## IrMnNbNi (Pmm2, no. 25), +1% uniaxial strain along [100], other dimensions held
GGA-PBEsol results
density of states N(E) averaged over approximately E_F ± 0.4 eV: 0.954 states/eV per atom
largest local spin magnetic moment μ_spin: 2.749 μB
E_strained − E_unstrained: 1.231 meV atom⁻¹
σ (uniaxial, tension positive): 3.324 GPa

## Br3I5Mg4, 2D slab
HSE06@PBE results
electron affinity (EA): 2.43 eV